Calculated properties

According to PBE, ditantalum nitride (Ta2N) [P-31m, #162] (+1.2% uniaxial strain along [0001]) has an average lateral strain of -0.393 %.

According to PBEsol, Fe2CoNi [P4mm] (+1.5% uniaxial strain along [110]) has an average lateral strain of -0.398 %.

At the PBE level, CdInAlO4 [R3m] (-1% uniaxial strain along [0001]) shows an average lateral strain of 0.386 %.

According to PBEsol, Pb11Bi [Pmm2, #25] (+1.6% uniaxial strain along [001]) (remark: doubtful: the k-mesh, or the interpolation on it, may be too coarse) has an average lateral strain of -0.449 %.

At the PBEsol level, KSrCO3F [P-6m2, #187] (+0.75% uniaxial strain along [0001]) shows an average lateral strain of -0.111 %.

According to PBE+D3(BJ), ordered In0.5Al0.25Ga0.25S0.25Se0.75 [P3m1, #156] (+0.8% uniaxial strain along [1-100]) has an average lateral strain of -0.189 %.

According to PBE+D3(BJ), Ca3Ga2O5Cl2 [I4/mmm, #139] (+1% uniaxial strain along [110]) has an average lateral strain of -0.295 %.

At the PBEsol level, LaCrO3 [R-3c] (+0.75% uniaxial strain along [0001]) shows an average lateral strain of -0.217 %.

At the r2SCAN level, CSiO4 [I41md, #109] (+1.2% uniaxial strain along [110]) shows an average lateral strain of -0.475 %.

At the PBE level, Al2AsSb [P3m1] (+1% uniaxial strain along [0001]) shows an average lateral strain of -0.188 %.

At the PBEsol level, ScGaAl2O6 [R3, #146] (+1.5% uniaxial strain along [0001]) shows an average lateral strain of -0.293 %.

At the PBEsol level, HfWO4 [P4/mmm] (+0.75% uniaxial strain along [001]) shows an average lateral strain of -0.141 %.